Calculated properties

formula; symmetry; case; theory; result
Rb2LiVS4; Fddd; tin at the vanadium position, site fraction 1/4; DD-r2SCANH; calculated gap between filled and empty levels 0.000 eV
sillimanite (Al2SiO5); -; nickel at the aluminum position (6-fold site), site fraction 1/8; HISS; "calculated gap between filled and empty levels 2.954 eV; net spin moment of the cell 1 μB; largest spin moment on one atom 0.984 μB"
MoCoGa; F-43m; nickel at the cobalt position, site fraction 1/8; HSE06; calculated gap between filled and empty levels 0.000 eV
In4AlN5; I-4m2; -; PBEsol; calculated gap between filled and empty levels 0.071 eV
Ta2RuSi2; C2/m; -; WC; calculated gap between filled and empty levels 0.000 eV
Cu2CdGeS2Te2; C2; -; PBEsol; calculated gap between filled and empty levels 0.108 eV
RuGaF6; R-3; neutral fluorine monovacancy, 32-atom supercell; HSE06; "calculated gap between filled and empty levels 1.373 eV; net spin moment of the cell 5 μB; largest spin moment on one atom 1.401 μB"
ZrSiO4; I41/amd; carbon at the oxygen position, site fraction 1/24; rVV10; calculated gap between filled and empty levels 1.112 eV
ScInGaN3; Cc; cadmium at the scandium position, site fraction 1/6; PBE0-1/3; "calculated gap between filled and empty levels 2.311 eV; net spin moment of the cell 1 μB; largest spin moment on one atom 0.595 μB"
kesterite Cu2ZnGeS4; -; rhodium at the copper position (site 1 of 2), site fraction 1/10; PBEsol; calculated gap between filled and empty levels 0.000 eV
In5Ga3As8; Pm; neutral indium self-interstitial, 32-atom supercell; r2SCAN; calculated gap between filled and empty levels 0.000 eV
Li3TaO4; P2/c; nitrogen at the oxygen position (5-fold site), site fraction 1/16; r2SCAN; calculated gap between filled and empty levels 0.913 eV
In2Ga3Sb5; F222; mercury at the gallium position (site 2 of 2), site fraction 1/9; r2SCAN; calculated gap between filled and empty levels 0.000 eV
In6PAs2Sb3; P3m1; tellurium at the arsenic position (site 2 of 2), site fraction 1/6; r2SCAN+SOC; calculated gap between filled and empty levels 0.000 eV
double perovskite LiLa2MoO6; -; neutral molybdenum monovacancy, 40-atom supercell; r2SCAN; calculated gap between filled and empty levels 0.663 eV
Fr2ZnTe2; C2/c; arsenic at the tellurium position, site fraction 1/12; DD-r2SCANH; "calculated gap between filled and empty levels 2.045 eV; net spin moment of the cell 1 μB; largest spin moment on one atom 0.366 μB"